First-principles data

La3Sb2Se [P-3m1, No. 164] by r2SCAN+rVV10 -> average volume of lanthanum atoms by Bader partitioning 24.2 Å³, average volume of antimony atoms by Bader partitioning 43.6 Å³, average volume of selenium atoms by Bader partitioning 35.3 Å³
intermetallic Y2Rh5Zn2Sn [P4/mbm, No. 127] by DFT-r2SCAN -> imaginary part of the dielectric constant due to interband transitions at 3 eV 11, imaginary part of the dielectric constant due to interband transitions at 5 eV 9.6